First-principles data

Formula  Symmetry  System  Method  Remark  Result
Cd6S5Se  P1  Te substituting for S (site 5 of 5), 1 in 10  DFT-LDA  -  calculated largest energy gap near the Fermi level 0.686 eV; calculated HOMO-LUMO energy gap ΔE_HL 0.686 eV
Ta2W2S7Te  P1  -  r2SCAN+D3(BJ)  -  a-axis length 3.234 Å; lattice parameter b 5.713 Å; unit cell dimension c 13.12 Å
Rh₅Ge₂Si(100) surface  Pbam, No. 55  slab thickness = 8.1 Å  rev-vdW-DF2  -  average DOS within approximately ±0.2 eV of the Fermi level 0.812 states/eV per atom
RuTiHf  Cmcm, No. 63  -  LAK  -  average DOS within approximately ±0.4 eV of the Fermi level 0.920 states/eV per atom
MgTi4N5  Immm  (010) surface, 8.4 Å film  DFT (PBEsol)  -  average DOS within approximately ±0.2 eV of the Fermi level 0.303 states/eV per atom
Ni₂UP₂  I4/mmm, No. 139  neutral point defect Vac_Ni, 25-atom cell, μ_i = μ_i(pure element)  PET-OMat-S (machine-learned potential)  -  formation enthalpy 0.81 eV
NiErC₂  Amm2, No. 38  point defect Lu_Er, x_Lu = 25%  HSE06 hybrid DFT  -  total spin moment per cell 9.048 Bohr magnetons; largest atomic spin magnetic moment 3.002 Bohr magnetons
MgBa₅  P4/mmm, No. 123  -  DFT (PBEsol)  -  enthalpy of formation 0.00 eV/atom
HfYBa₂O₆  Fm3̄m, No. 225  point defect Mo_Hf, sublattice concentration 1/4  DFT-LDA  -  average DOS within approximately ±0.4 eV of the Fermi level 0.619 states/eV per atom; total spin moment per cell 0.004 Bohr magnetons; largest atomic spin magnetic moment 0.000 Bohr magnetons
MnRhP  P-62m  As substituting for P (next to 3 Mn and 6 Rh), 1 in 9  DFT (PBEsol)  -  substitutional energy 1.09 eV
CuRh₅Sc₂B₂  P4/mbm, No. 127  point defect Ga_B, sublattice concentration 1/8  r2SCAN+D3(BJ)-ATM  -  substitutional energy 1.09 eV
Cd4Se2STe  Cm  -  DFT-LDA  doubtful: it includes the strain energy of another functional's geometry  enthalpy of formation -0.49 eV/atom